Simulation summary

1. CaNbO3 (R3c, #161): HSE06 hybrid DFT theoretical E_gap 0.00 eV
2. Ba4N2HBr (R-3m, #166): DFT-LDA (remark: doubtful) directionally averaged hole effective mass (harmonic mean) 1.401 mₑ
3. K2MnHgCl6(110) surface (P-1, #2), 10.8 Å film: r²SCAN+rVV10 (remark: not the ground state) magnetization M 0.50 μB per atom
4. 1T-HfTe2 (P-3m1, #164): optB88-vdW density of states within about 0.4 eV of the Fermi energy 0.252 states/eV per atom